Calculated properties

With HSE, we obtain for Re on Al's site in zinc-blende AlAs (F-43m) a distance from the Re atom to its nearest neighbour, As (charge -1) of 2.41 Å and a displacement of the Re atom from the lattice site (charge -1) of 0.10 Å.
With DD-RSH-CAM, we obtain for a Re_{In} center in cubic indium aluminum arsenide InAl₃As₄ (P4̄3m) (ordered alloy) a distance from the Re atom to its nearest neighbour, As (charge -1) of 2.55 Å and a displacement of the Re atom from the lattice site (charge -1) of 0.01 Å.